First-principles data

With PBEsol (partly with r²SCAN force constants) + T-matrix and Boltzmann transport, we obtain for a fluorine substitutional on nitrogen in wurtzite gallium(III) nitride (space group P63mc) (neutral, F relaxed off the site, like an interstitial beside a vacancy, 1e20 defects/cm³, averaged over directions) (remark: the same calculation in r2SCAN missed its lab check) a phonon thermal conductivity at 300 K with the defect's mass mismatch but unchanged force constants of 224 W m-1 K-1 and a κL (300 K, defect IFC perturbation only) of 76.2 W m-1 K-1.

With PBEsol (partly with r²SCAN force constants) + T-matrix and Boltzmann transport, we obtain for a fluorine substitutional on arsenic in cubic indium(III) arsenide (space group F-43m) (charge +2, F relaxed off the site, no free-carrier scattering, 1e20 defects/cm³) (remark: the same calculation in r2SCAN missed its lab check on dopants that give free carriers; the defect's scattering is probably a little low; the host's gap nearly or wholly closes in this functional; rough, as a distortion around the defect is nearly unstable) a κL (300 K, defect IFC perturbation only) of 7.11 W m-1 K-1.

With HSE06 (partly with r²SCAN force constants) + T-matrix and Boltzmann transport, we obtain for a ruthenium substitutional on carbon in 3C-silicon carbide (neutral, 1e20 defects/cm³) (remark: the same calculation in r2SCAN missed its lab check; may not be converged in the phonon mesh; from a small supercell, whose images affect the defect strongly) a phonon thermal conductivity at 300 K with the defect's mass mismatch but unchanged force constants of 212 W m-1 K-1 and a κL (300 K, defect IFC perturbation only) of 278 W m-1 K-1.

With r²SCAN + T-matrix and Boltzmann transport, we obtain for Y on Zn's site in ZnInGaO4 (space group R3m) (ordered model, charge +1, no free-carrier scattering, 1e20 defects/cm³, averaged over directions) (remark: this method missed its lab check on dopants that give free carriers; the real, disordered material conducts heat much less well) a phonon thermal conductivity at 300 K with the defect's mass mismatch but unchanged force constants of 24.1 W m-1 K-1.